## W3Mo4 (space group C2/m)
PBEsol results
electronic density of states near the Fermi level (within about 0.2 eV): 0.573 states/eV per atom

## ordered LiAl0.5Ga0.5Te2 (space group No. 82)
PBEsol results
formation enthalpy: -0.62 eV atom⁻¹

## Sn3CuO4 (space group Amm2), sheet, 2 layers
r²SCAN+rVV10 results
remark: doubtful
work function: 4.75 eV

## BaPtSi3 (space group No. 107), Ag_Pt, 1 in 5
r2SCAN results
unit-cell parameter a: 4.456 angstrom
lattice parameter c: 10.08 angstrom
average distance from the dopant site to its 5 nearest neighbors: 2.647 angstrom
relative change in volume per atom: 1.480 %

## Co4FeIr (space group No. 47), (110)-oriented surface, 4.1 Å film
HSEsol results
remark: not the ground state; doubtful: it includes the strain energy of another functional's geometry
surface energy σ: 2.38 J/m^2

## AuLaYZn (space group No. 216), Au_Zn^0, 32-atom cell
r2SCAN results
electronic density of states near the Fermi level (within about 0.4 eV): 0.764 states/eV per atom

## Sc2CoSi2 (space group C2/m), neutral Sc vacancy (6-fold site), 30-atom cell, from the pure elements
PET-OMat-S (machine-learned potential) results
defect formation enthalpy ΔH_f: 3.14 eV

## Zn2SiO4-V (space group Imma), Se substituting for O (site 1 of 4), 1 in 16
HSE06 results
unit-cell parameter a: 5.709 angstrom
cell parameter along the b axis: 11.91 angstrom
lattice parameter c: 8.759 angstrom
average distance from the dopant site to its 2 nearest neighbors: 2.196 angstrom
relative change in volume per atom: 7.064 %

## As7Ga6In (space group No. 8), V_Ga^0 (site 5 of 6), 42-atom cell, from the pure elements
vdW-DF2 results
remark: doubtful: it includes the strain energy of another functional's geometry
defect formation enthalpy ΔH_f: 1.96 eV

## O6SnSrTe (space group No. 149), (11-20)-oriented surface, 8.0 Å film
HSE06 results
computed bandgap: 3.43 eV

## Cs3Bi2Cl9 (cesium nonachlorodibismuthate) (space group No. 150), (10-11)-oriented surface, 10.8 Å film
PBEsol results
surface energy σ: 0.10 J/m^2

## InP, (100) film, about 14 Å thick, with As for the outermost P
PBEsol results
mean NN distance: 2.537 angstrom
thickness t measured between outermost atomic centres: 12.55 angstrom
substituent–host nearest-neighbor distance in the film: 2.550 angstrom

## NiBiSe (space group P213), (001) surface, 9.2 Å film
optB86b-vdW results
computed bandgap: 0.00 eV

## D024 Pt3Ti, Na_Pt (site 1 of 2), 8.33% Na
MS-PBEl results
remark: doubtful: the average over energy may be far from the value at the Fermi level itself, and can even change the other way
electronic density of states near the Fermi level (within about 0.4 eV): 0.466 states/eV per atom

## Al5RuTi (space group No. 123), Ru_Al^0 (11-fold site), 28-atom cell, from the pure elements
mBEEF results
remark: doubtful: it includes the strain energy of another functional's geometry
defect formation enthalpy ΔH_f: 0.62 eV

## BaScAsO5 (space group C2/c), neutral O vacancy (site 2 of 3), 32-atom cell, from the pure elements
r²SCAN+D3(BJ)-ATM results
defect formation enthalpy ΔH_f: 3.13 eV

## RbHSeO4 (rubidium hydrogen selenate) (space group No. 1)
HSE06 results
computed widest DOS gap near the Fermi level E_F: 6.013 eV
computed gap between the highest occupied and lowest unoccupied levels: 6.013 eV

## Y2Pt2Ga (space group P4/mbm)
TM results
electronic density of states near the Fermi level (within about 0.4 eV): 0.656 states/eV per atom

## Al11RhO18 (space group P1), middle pair
PET-OMat-S (machine-learned potential) results
remark: doubtful: the cells may differ in a second way, such as a distortion that only some of them made, so their differences needn't come from the stated change
E_int of the pair (< 0 for attraction): 1.542 eV

## Ca6CoMn2NiO12 (space group No. 155)
PBEsol results
remark: not the ground state
V/N: 11.2 A^3/atom

## CuHfSc (space group No. 107), Hf_i^0, 27-atom cell, from the pure elements
r2SCAN results
defect formation enthalpy ΔH_f: 2.51 eV

## Hf2VTe6 (space group C2/m)
HSE06+D3(BJ) results
computed bandgap: 0.00 eV

## BaLaCuS2Se (space group Cmcm), Cl substituting for Se, 1 in 6
optB88-vdW results
remark: doubtful: it includes the strain energy of another functional's geometry
ΔE_sub: 0.13 eV

## Ag4Zn (space group No. 12), (100)-oriented surface, 9.5 Å film
PBEsol results
work function: 4.13 eV

## Bi6IS11 (space group No. 8), far pair
MS-PBEl results
remark: doubtful: it includes the strain energy of another functional's geometry
E_int of the pair (< 0 for attraction): -0.603 eV

## Ag2AuCuPd5Sn3 (space group No. 8)
PBEsol results
formation enthalpy: -0.31 eV atom⁻¹

## InPd2Tm2 (space group No. 127), (100)-oriented surface, 3.8 Å film
PBEsol results
net magnetization: 0.52 μ_B/atom

## CrNi5 (space group P-62m), (10-10) surface, 7.4 Å film
PBEsol results
mean NN distance: 2.396 angstrom
separation of the film's two opposite outermost atomic planes: 6.055 angstrom
shortest interatomic distance: 2.382 angstrom

## AgCl3K (space group No. 15)
PBEsol results
computed widest DOS gap near the Fermi level E_F: 2.558 eV
computed gap between the highest occupied and lowest unoccupied levels: 0.000 eV

## GePt2Sr (space group No. 194), (10-10)-oriented surface, 11.3 Å film
MS-B86bl results
work function: 3.72 eV

## Al2CoTa (space group No. 123), (110)-oriented surface, 6.0 Å film
LDA results
remark: doubtful: it includes the strain energy of another functional's geometry
surface energy σ: 2.72 J/m^2

## KBa2BiO5 (space group Immm), (100) surface, 8.6 Å film
r2SCAN results
IP: 4.18 eV